Simulation summary

Within PBEsol, Sc4Bi2O (I4/mmm) is found to have a unit cell dimension a of 4.281 Å, a c-axis length of 15.40 Å, a calculated density of 7.219 g/cc, an average distance from each atom to its closest neighbor of 2.481 Å and a separation of the closest pair of atoms of 2.141 Å.

Within r²SCAN, Zn on the B site in c-BAs (1 out of 16) is found to have a unit cell dimension a of 4.837 Å, a mean dopant-site bond length (CN = 4) of 2.288 Å and a change in cell volume per atom of 3.170 %.

Within r²SCAN, SrPtAuSn$_2$ (P4/nmm) is found to have a unit cell dimension a of 4.719 Å, a c-axis length of 10.78 Å, a calculated density of 9.921 g/cc, an average distance from each atom to its closest neighbor of 2.854 Å and a separation of the closest pair of atoms of 2.632 Å.

Within r²SCAN, the Na$_{\mathrm{Cu}}$ defect in L12 AuCu$_3$ (1 in 24) is found to have a unit cell dimension a of 3.755 Å, a mean dopant-site bond length (CN = 12) of 2.730 Å and a change in cell volume per atom of 1.724 %.

Within r²SCAN, In$_2$Ga$_5$As$_2$Sb$_5$ (Imm2) is found to have a unit cell dimension a of 4.321 Å, a cell length b of 30.37 Å and a c-axis length of 6.129 Å.

Within PBEsol, MgAg$_{14}$Al (Amm2) is found to have a unit cell dimension a of 9.265 Å, a cell length b of 5.943 Å and a c-axis length of 9.676 Å.

Within r2SCAN+D3(BJ), the Cd$_{\mathrm{Hf}}$ defect in 1T-hafnium ditelluride (1 in 9) is found to have a unit cell dimension a of 3.986 Å, a c-axis length of 6.694 Å, a mean dopant-site bond length (CN = 6) of 2.982 Å and a change in cell volume per atom of -0.363 %.

MgScZrIr (F-43m) was studied in r²SCAN, where its unit cell dimension a equals 6.700 Å, its calculated density equals 7.790 g/cc, its average distance from each atom to its closest neighbor equals 2.901 Å and its separation of the closest pair of atoms equals 2.901 Å.

Within r²SCAN, MgAl2Se4 (I-4) is found to have a unit cell dimension a of 5.771 Å and a c-axis length of 10.75 Å.

Within r²SCAN, the Ga$_{\mathrm{Ge}}$ defect in magnesium orthogermanate (Imma) (1 in 4) is found to have a unit cell dimension a of 5.903 Å, a cell length b of 5.844 Å, a c-axis length of 8.434 Å, a mean dopant-site bond length (CN = 6) of 2.001 Å and a change in cell volume per atom of 0.695 %.

The Ga$_{\mathrm{Si}}$ defect in Pt$_5$PbSi (P4/mmm) (1 in 4) was studied in r²SCAN, where its unit cell dimension a equals 4.001 Å, its c-axis length equals 7.237 Å, its mean dopant-site bond length (CN = 8) equals 2.513 Å and its change in cell volume per atom equals 0.611 %.

Within r²SCAN, KBa$_3$Ru$_2$O$_9$ (P-3m1) (remark: not the ground state) is found to have a unit cell dimension a of 5.803 Å and a c-axis length of 7.934 Å.